Computed values

Task: estimate the r2SCAN on HSE06 geometries result for Ag on Si's site in β-Si3N4 [P63/m] (charge +1, spin 2, about Cs symmetry, nucleus: N with 2 Si at 1.71 Å and 1 Ag at 2.05 Å, 3.08 Å from the atom with the most spin) (remark: the ground state is unsure; in a test radical the isotropic part was over 25% off the all-electron value).
Answer: isotropic ¹⁴N hyperfine coupling a 10.3 MHz and axial ¹⁴N hyperfine coupling b (A∥ = a + 2b) 5.13 MHz

Task: estimate the rev-vdW-DF2 result for a parallel bilayer of H-WTe2 on PtS2 in AbC BcB stacking (sites lettered from the bottom, anions in capitals, strained to a common lattice) (remark: not checked against measurements).
Answer: electrostatic potential step (vacuum above minus below) 382.0 mV, interlayer shear mode of rigid layers 16.5 cm-1 and interlayer breathing mode of rigid layers 28.0 cm-1

Task: estimate the r2SCAN+rVV10 result for the band of the umbrella of CH3 bonded to C (3 modes per cell) at the reacting site after the step Ru(dmbd)(CO)3 → Ru(dmbd)(CO)2* + CO* (dmbd = 2,3-dimethylbutadiene) on Al(111) (clean) (1.1 nm² cell) (remark: such values missed their lab check in r2SCAN+rVV10; the product may have lower forms).
Answer: harmonic wavenumber of the band's lowest mode 1354 cm-1 and harmonic wavenumber of the band's highest mode 1398 cm-1

Task: estimate the transition-state theory on HSE06-D3(BJ)//r2SCAN+rVV10 with a ωB97M-V cluster correction result for the reaction O-SiH2(NMe2)* + NH3 → O-SiH2(NH2)* + HNMe2 (co-reactant's ligand exchange; following O-H* + SiH2(NMe2)2 → O-SiH2(NMe2)* + HNMe2; the grafted Si is bonded to one O of the surface) on α-cristobalite SiO$_{2}$(101) with a single-silanol density of 4.9 nm⁻² (1.63 nm² cell) (remark: r2SCAN+rVV10 missed its lab check on barriers; a higher saddle may lie on the way).
Answer: log10 of the rate constant of crossing the barrier in s⁻¹ (from the adsorbed state, 300 °C) 3.2 and log10 of the rate constant of crossing the barrier in s⁻¹ (from the adsorbed state, 400 °C) 4.2

Q: What does r2SCAN with semicore states give for an O atom (bonded to 3 Ga at 1.82 to 1.96 Å) in amorphous Ga-Zn mixed oxide with a molar Ga-to-Zn ratio of 5:1 (defect-free, quenched sample 4) (remark: such values missed their lab check; a learned potential made the glass)?
A: The quadrupole coupling C_Q of ¹⁷O is 6.08 MHz.

Q: What does HSE06 on r2SCAN geometries give for an O atom (bonded to 2 In, 1 Ga and 1 Zn; 3.05 Å from the defect) at an O vacancy with one H 2.1 Å away (charge -1; as H on metal; the missing O was bonded to 2 Ga and 1 Zn; the metals nearest to the vacant site are Ga at 1.4 Å, Ga at 1.4 Å, Zn at 1.9 Å, Ga at 3.8 Å and In at 3.8 Å) in low-density amorphous structure of InGaZnO$_{4}$ at 5.24 grams per cubic centimetre (remark: such values missed their lab check; a learned potential made the glass; metals trap two of the electrons, and in HSE06 such forms are almost never as stable as charge +1)?
A: The quadrupole coupling C_Q of ¹⁷O is -2.77 MHz.

Task: estimate the r2SCAN with semicore states result for an O atom (bonded to 3 In and 1 Ga at 1.96 to 2.34 Å) in amorphous In-Ga oxide (In:Ga = 2:1) (defect-free, quenched sample 8) (remark: such values missed their lab check; a learned potential made the glass).
Answer: quadrupole coupling C_Q of ¹⁷O 3.00 MHz

Q: What does r2SCAN+rVV10//rev-vdW-DF2 give for the reaction Rh(CH2CHCH2)(CO)2* → Rh(CH2CHCH2)(CO)* + CO* on Al/Rh-terminated RhAl(110) precovered with 4.0 Al(CH3) per nm² (1.01 nm² cell) (remark: this method puts whole depositions too far uphill; an adsorbed state may be short-lived)?
A: The reaction energy (each species adsorbed separately) is -0.80 eV.

Task: estimate the PBEsol on HSE06 geometries result for hafnium-site barium paired with an interstitial lithium atom in baddeleyite-type HfO$_{2}$ (charge 0, spin 1/2, about C1 symmetry, nucleus: Ba with 8 O at 2.37 to 3.21 Å, part of the defect, 4.41 Å from the atom with the most spin) (remark: this charge is never the stable one; the isotropic part lacks core polarization).
Answer: isotropic ¹³⁷Ba hyperfine coupling a 45.2 MHz and axial ¹³⁷Ba hyperfine coupling b (A∥ = a + 2b) 21.6 MHz

Task: estimate the TASK result for oxygen vacancy near the interface of germanium (001) with HfO$_{2}$ (0.4 Å into the amorphous HfO2 from interface 1, the upper (001) face of Ge against HfO2) (remark: one site in one model; a metastable level in HSE06; includes a wider rearrangement of the stack; the same calculation in HSE06 missed its lab check).
Answer: transition level above valence band of Ge (-1/-2) 0.55 eV

Task: estimate the ωB97M-V/SMD//B3LYP-D4 result for aqueous-phase scission of the silicon–nitrogen bond in SiF$_{3}$-N(CH$_{3}$)SiH$_{3}$ (a molecular model for SiCN) by the OH⁻ ion (3 further explicit waters, etchant at 1 mol/L, associative path) (remark: this method missed its lab check; ωB97M-V's Si-N barriers are far below those from measured etch rates).
Answer: Gibbs energy barrier at 25 °C (largest rise from the reactants or any minimum reached first) 49.0 kJ/mol and log10 of the Eyring rate per bond in s⁻¹ (25 °C, 1 mol/L of etchant) 4.2

Task: estimate the HSE result for an O dangling bond (backed by one Si) with added F near the interface of SiO2 on Si(001) (model 2) (3.8 Å into the amorphous SiO2 from interface 2) (remark: one site in one model; the passivant doesn't stay bonded at the defect; the defect moves or rebonds away from this site; its depth differs with its charge; this method missed its lab check).
Answer: isotropic Si-29 hyperfine coupling of the atom with the most spin (charge state -1) -85.8 MHz

Task: estimate the r²SCAN result for gallium-site magnesium paired with arsenic-site oxygen in zinc-blende GaAs (charge 0) (remark: such values missed their lab check; one k-point can split like atoms by about 0.3 eV).
Answer: initial-state As 3d binding-energy shift from the perfect crystal (one atom 3.1 Å from the defect's centre) -0.57 eV, initial-state As 3d binding-energy shift from the perfect crystal (mean over 2 atoms 3.3 Å from the defect's centre) -0.47 eV, initial-state As 3d binding-energy shift from the perfect crystal (mean over 2 atoms 3.8 Å from the defect's centre) -0.04 eV, initial-state As 3d binding-energy shift from the perfect crystal (mean over 2 atoms 4.0 Å from the defect's centre) 0.05 eV, initial-state As 3d binding-energy shift from the perfect crystal (mean over 2 atoms 4.6 Å from the defect's centre) 0.08 eV and initial-state As 3d binding-energy shift from the perfect crystal (one atom 5.0 Å from the defect's centre) 0.25 eV

Q: What does LAK on r2SCAN geometries give for an O atom (bonded to 1 In, 1 Ga and 2 Zn; 3.21 Å from the defect) at an O vacancy (charge 0; the missing O was bonded to 2 In, 1 Ga and 1 Zn; nearest metals In at 2.3 Å, In at 2.4 Å, Zn at 2.5 Å, Ga at 3.0 Å and Zn at 3.2 Å) in amorphous 2:1:3 indium-gallium-zinc oxide (remark: such values missed their lab check; a learned potential made the glass)?
A: The quadrupole coupling C_Q of ¹⁷O is -3.21 MHz.

Task: estimate the HSE result for aluminum-site gallium paired with nitrogen-site sulfur in wurtzite AlN (charge 0, spin 1/2, about Cs symmetry, nucleus: Al with 4 N at 1.86 to 1.91 Å, 3.31 Å from the atom with the most spin).
Answer: quadrupole coupling eQVzz/h of ²⁷Al -3.09 MHz, field-gradient asymmetry η 0.33, net spin on the atom (in its Voronoi cell) 0.012 electrons, net s spin on the atom (in its PAW sphere) 0.004 electrons, net p spin on the atom (in its PAW sphere) 0.003 electrons and net d spin on the atom (in its PAW sphere) 0.001 electrons

Task: estimate the HSE result for V_N–Bi_B pair in isolated 1L h-BN (remark: the conduction band edge is a weakly bound state; such values missed their lab check).
Answer: transition level below conduction band (+1/0) 3.91 eV and transition level below conduction band (0/-1) 1.88 eV